DFT results

| Crystal | Symmetry | Case | Functional | Result |
|---|---|---|---|---|
| cubic Ni4TiSiO8 | F-43m | +1.6% uniaxial strain along [001], other dimensions held | rigid-ion Morse (force field) | E_strained − E_unstrained 2.034 meV per atom; uniaxial stress (tension positive) 3.921 GPa |
| Hf2Zr2TiN5 | Immm | -2% biaxial strain in the (010) plane | PET-OMat-S (machine-learned potential) | E_strained − E_unstrained 17.04 meV per atom; average in-plane stress (σ_xx + σ_yy)/2 (tensile > 0) -12.53 GPa |
| monoclinic PbCd2S3 | Cc | -2.4% uniaxial strain along [010] | SevenNet-l3i5 (machine-learned potential) | E_strained − E_unstrained 0.546 meV per atom; uniaxial stress (tension positive) -0.223 GPa |
| hexagonal SnO2 | P63mc | +3% biaxial strain in the (0001) plane | CHGNet 0.3.0+D3(BJ) (machine-learned potential) | E_strained − E_unstrained 18.64 meV per atom; average in-plane stress (σ_xx + σ_yy)/2 (tensile > 0) 7.602 GPa |
| tetragonal NaSr2LaTi4O12 | P-42m | +0.8% biaxial strain in the (001) plane | revPBE+U | E_strained − E_unstrained 1.335 meV per atom; average in-plane stress (σ_xx + σ_yy)/2 (tensile > 0) 2.182 GPa |
| NbPtS4 | - | two-dimensional crystal, +2.4% biaxial strain in its plane | vdW-DF-C09 | E_strained − E_unstrained 8.738 meV per atom; mean normal membrane stress (tension positive) 1.752 N/m |
| orthorhombic ordered Ta0.5Nb0.5Al3 | Cmmm | -0.75% biaxial strain in the (010) plane | MACE-MPA-0 (machine-learned potential) | E_strained − E_unstrained 2.151 meV per atom; average in-plane stress (σ_xx + σ_yy)/2 (tensile > 0) -3.058 GPa |
| orthorhombic TaW3N4 | Amm2 | +1% biaxial strain in the (001) plane | PET-OMAD-S (machine-learned potential) | E_strained − E_unstrained 3.949 meV per atom; average in-plane stress (σ_xx + σ_yy)/2 (tensile > 0) 6.213 GPa |
| tetragonal TiTaNb5N7 | I4mm | +2.4% shear strain between [001] and [100] | PET-OMat-S (machine-learned potential) | E_strained − E_unstrained 1.340 meV per atom; shear stress τ 1.594 GPa |
| orthorhombic MgZr2O5 | Cmcm | +0.75% biaxial strain in the (001) plane | MACE-MPA-0 (machine-learned potential) | E_strained − E_unstrained 1.395 meV per atom; average in-plane stress (σ_xx + σ_yy)/2 (tensile > 0) 2.093 GPa |
| cubic Co3S4 | Fd-3m | +1.5% biaxial strain in the (001) plane | MACE-MPA-0 (machine-learned potential) | E_strained − E_unstrained 4.235 meV per atom; average in-plane stress (σ_xx + σ_yy)/2 (tensile > 0) 3.068 GPa |
| TiBr3 | - | two-dimensional crystal, +0.75% uniaxial strain along a shortest lattice vector | PET-OMat-S (machine-learned potential) | E_strained − E_unstrained -0.896 meV per atom; 2D uniaxial stress σ (positive in tension) -0.034 N/m |